Calculated properties

When a pair made of carbon incorporated on the oxygen sublattice and the oxygen vacancy in monoclinic hafnium oxide (O sites with 4 Hf ligands, mean bond length 2.20 Å, and 3 Hf ligands, mean bond length 2.08 Å, net spin moment 1 μB when the charge is +1 and 0 μB when it is 0) is calculated with r²SCAN (remark: one charge is never the lowest (negative U); the host also self-traps holes; such energies were too low in their lab check), the vertical transition energy for radiative hole capture, initial charge state 0 is 0.68 eV and the vertical photoionisation energy for hole release from charge state +1 is 2.60 eV. When nitrogen incorporated on the oxygen sublattice in monoclinic zirconia (O site with 3 Zr ligands, mean bond length 2.09 Å, net spin moment 1 μB when the charge is 0 and 0 μB when it is -1, metastable geometry at charge -1) is calculated with HISS (remark: one charge is never the lowest (negative U); the host also self-traps holes; such values missed their lab check), the vertical transition energy for radiative hole capture, initial charge state -1 is 1.47 eV and the vertical photoionisation energy for hole release from charge state 0 is 4.00 eV.